Computed values

When Ti2TaCo6Pt3 [#25] is calculated with PET-OMat-S (machine-learned potential), the formation energy is -0.47 eV per atom.

We ran r2SCAN+SOC on Pt7Au [Fm-3m] and found that its formation energy is 0.03 eV per atom.

When CsAgFCl [#123] is calculated with PBE+D3(BJ) (remark: doubtful: it includes the strain energy of another functional's geometry), the formation energy is -1.34 eV per atom.

When AsPSeTe2 [R3m] is calculated with PBE+D2 (remark: doubtful: it includes the strain energy of another functional's geometry), the formation energy is 0.01 eV per atom.

When TaScS2 [P-6m2] is calculated with DFT (PBE), the formation energy is -0.96 eV per atom.

When CaCdPt5Zn5 [#156] is calculated with DFT (PBEsol), the formation energy is -0.39 eV per atom.

We ran PET-OMat-S (machine-learned potential) on ordered W0.5Mo0.5IrCo2 [#38] and found that its formation energy is -0.17 eV per atom.

We ran WC on LiBaTiH6 [#216] (remark: doubtful: it includes the strain energy of another functional's geometry) and found that its formation energy is -0.22 eV per atom.

When Ag4Cu5Sn2Sb [Cm] is calculated with PET-MAD-S 1.6 (machine-learned potential) (remark: doubtful: it relaxed to a cell whose proportions differ from the given one's by over 8%), the formation energy is 0.12 eV per atom.

When WS3 [#191] is calculated with DFT (PBE), the formation energy is -0.06 eV per atom.

When BaCO3 [#155] is calculated with MACE-MPA-0 (machine-learned potential), the formation energy is -2.40 eV per atom. Experimentally, BaCO3 (witherite, Pnma) has a formation enthalpy of -1216.3 kJ/mol (298 K).

We ran DFT (PBE) on Ta3VO10 [#8] and found that its formation energy is -2.65 eV per atom.

When PdPt5GeSi5 [#6] is calculated with PET-OMat-S (machine-learned potential), the formation energy is -0.54 eV per atom.

When MnFeCo3Ni3 [#166] is calculated with r2SCAN meta-GGA (remark: doubtful: it includes the strain energy of another functional's geometry), the formation energy is -0.07 eV per atom.

When TiZrO4 [Cmmm] is calculated with DFT (PBE), the formation energy is -3.19 eV per atom. Experimentally, TiZrO4 (Pbcn) has a formation enthalpy of -3.4964 eV/atom (298 K).

We ran vdW-DF-cx on ordered As2Se0.5S0.5 [#7] and found that its formation energy is 0.04 eV per atom.

When WTiP2Cl2 [#187] is calculated with PET-OMat-S (machine-learned potential) (remark: doubtful: it includes the strain energy of another functional's geometry), the formation energy is -0.08 eV per atom.

We ran DFT (PBEsol) on ordered Cd0.5Zn0.5SiO3 [#146] and found that its formation energy is -2.18 eV per atom.

When VZrCN [#156] is calculated with SevenNet-0 (machine-learned potential), the formation energy is -0.66 eV per atom.

When KLaZr2Se6 [#123] is calculated with PET-OMat-S (machine-learned potential), the formation energy is -1.35 eV per atom.

We ran SevenNet-0 (machine-learned potential) on LaTaO2S2 [R-3m] and found that its formation energy is -2.13 eV per atom.

When Ge2Sn9C [#156] is calculated with DFT (PBEsol), the formation energy is 0.42 eV per atom.

We ran DFT (PBEsol) on InGa4As5 [I-4m2] and found that its formation energy is -0.28 eV per atom.

We ran PET-OMAD-S (machine-learned potential) on Sn6SeTe5 [#10] and found that its formation energy is -0.32 eV per atom.